Simulation summary

The reaction Mo(CO)6 → Mo(CO)5* + CO at a full inhibitor layer of hexanethiol (bound by HexSH + OH* → C6H13S* + H2O; 4.5 per nm²), less one molecule per cell, on amorphous Al2O3 surface with an OH density of 7.2 nm⁻² (surface cell area 1.11 nm²) was studied in r2SCAN+rVV10 (remark: not checked against measurements; from a constrained structure, not a true saddle; one patch of a glass that a learned potential made; the slab has a lower form), where its ETS relative to the separated reactants equals 2.01 eV and its energy barrier with respect to the adsorbed state equals 2.56 eV. The band of the Si-Si stretch of SiH3 bonded to Si (mixed with the motion of the slab's own bonds; one mode per cell) at the reacting site before the step SiH3* → SiH* + H2(g) (at two bonded surface atoms (Si-SiH3 and Si-H)) on H/Si(110) (H-capped everywhere but the reacting site) (1.3 nm² surface cell) was studied in r2SCAN+rVV10 (remark: less sure, as it couples to atoms that were held), where its wave number (harmonic) equals 451 cm⁻¹ and its harmonic frequency ω of the deuterated analog (D for H) equals 445 cm⁻¹. gaseous InH(OMe) (name: hydrido(methoxo)indium) was studied in ωB97M-V//ωB97X-D3(BJ), where its In 5p character of the added electron's orbital in the geometry-optimised anion equals 42 %, its In 5s character of the added electron's orbital in the geometry-optimised anion equals 30 %, its H 1s character of the added electron's orbital in the geometry-optimised anion equals 21 % and its excess-electron orbital RMS radius (optimised anion) equals 2.1 angstrom. Within ωB97M-V/SMD//B3LYP-D4, the first transition state in the aqueous cleavage of the Si-O bond of Si(OH)3-OH by HO2⁻ (keeping its O-O bond) (3 further explicit waters, etchant at 1 mol/L, associative path; at this point: Si-O forms) is found to have a Si-O Wiberg bond order (bond to the leaving group) of 0.74, an intrinsic atomic orbital (IAO) charge on the Si center of 1.89 e, a charge of the departing O atom in the intrinsic atomic orbital basis of -0.94 e and a Si-O Wiberg bond order (forming bond) of 0.22. Within r2SCAN-D4//ωB97X-D3(BJ), gaseous Ta(NEt2)2 (name: bis(diethylamido)tantalum) is found to have a quartet–doublet electronic energy gap (EQ − ED) of 0.09 eV. Within ωB97M-V without VV10//ωB97X-D3(BJ), gaseous GeCl3(NHMe) (name: trichloro(methylamino)germane) is found to have a total dipole moment of 2.52 D. single Nb adatom on a free-standing pristine 1T-TiS2 monolayer (activated state for permeation through the membrane) was studied in r2SCAN+rVV10, where its sheet distortion energy (E_dist) equals 4.98 eV. the gas-phase reaction Cu(OtBu) → Cu(OH) + Me2C=CH2 was studied in transition-state theory on ωB97M-V//PBE0-D3(BJ) (remark: not checked against measurements; the program warned about an electronic state), where its log10(k∞/s⁻¹) at 200 °C equals -13.1, its log10(k∞/s⁻¹) at 300 °C equals -8.5 and its log10(k∞/s⁻¹) at 400 °C equals -5.2. a substrate-free SnO2 film (tetragonal rutile, P42/mnm) with (101) orientation and 10 layers of cations (without adsorbed species) was studied in one-shot HSE06 on r2SCAN+rVV10 orbitals and geometries (remark: not checked against measurements; a one-shot gap may be too wide; the k-mesh can miss a band edge), where its Eea averaged over the two sides equals 5.97 eV and its calculated band gap (counting any surface states) equals 2.4 eV. An O atom (bonded to 4 Hf at 2.19 to 2.32 Å; 3.4 Å from the defect's centre; 4.9 Å into the amorphous HfO2 from the electrode's outer plane) at N on O's site (2.1 Å into the amorphous HfO2 from the electrode's outer plane) in a stack of TiN(001)/a-HfO2/TiN(001) (+5.2 O/nm²) was studied in r2SCAN ΔSCF (remark: atoms' shifts narrowly missed their lab check; one small model of the interface; the stack has a lower, rebuilt form; the oxide's binding energies are probably too high), where its binding energy of the oxygen 1s core level from the Fermi energy, calibrated using one experimental line equals 530.07 eV. Within transition-state theory on ωB97M-V//r2SCAN+rVV10, Hf(NO3)4 adsorbed on a full inhibitor layer of acetic acid (bound by AcOH + OH* → C2H3O2* + H2O; 3.4 per nm²) on amorphous SiO2 with 4.1 OH per nm² (1.45 nm² cell) (remark: not checked against measurements; one patch of a glass that a learned potential made; the slab has a lower form; with estimated vibrations) is found to have an Arrhenius Ea for molecular desorption at 250 °C of 1.51 eV, a log10[k_des,mol (s⁻¹)] at 150 °C of 2.5, a log10[k_des,mol (s⁻¹)] at 250 °C of 6.0 and a log10[k_des,mol (s⁻¹)] at 350 °C of 8.3. Within PBEsol + Boltzmann transport with a constant mean free path, D022 Al3Ta (I4/mmm) (r2SCAN structure) (remark: the same calculation in r2SCAN missed its lab check; the mean Hall coefficient's sign depends on the scattering that is assumed) is found to have an ordinary low-field Hall coefficient RH for B ∥ a at 295 K (negative for electrons) of -11.1 ×10⁻¹⁰ m³/C, a low-field ordinary Hall coeff. (295 K, B ∥ c, n-type negative) of 36.2 ×10⁻¹⁰ m³/C and an ordinary Hall coefficient R0 in the weak-field limit at 295 K, averaged over directions (negative for electron-like carriers) of 4.69 ×10⁻¹⁰ m³/C.